DFT results

| crystal | symmetry | case | theory | remark | result |
|---|---|---|---|---|---|
| cubic Cr₃Si (trichromium silicide) | Pm3̄n, No. 223 | Si randomly substituted for Cr, 6.2 per 100 lattice sites, or 8% of the Cr sites, begun with parallel moments | PBEsol | - | typical nearest-neighbour Si–Si separation 2.52 Å; typical interatomic distance from silicon to the closest chromium atom 2.47 Å; typical nearest-neighbour Cr–Cr separation 2.22 Å |
| Ru₃₆Si₂₄O₄₀ in amorphous form | - | melt-quenched | PBEsol | its elements have begun to separate, so it may depend on the cell's size; a learned potential made the glass | typical nearest Si–Si distance 2.93 Å; typical nearest-neighbor distance d_NN from Si sites to Ru atoms 3.04 Å; typical nearest-neighbor distance d_NN from Si sites to O atoms 1.62 Å; typical nearest Ru–Ru distance 2.48 Å; typical nearest-neighbor distance d_NN from Ru sites to O atoms 2.95 Å; typical nearest O–O distance 2.57 Å |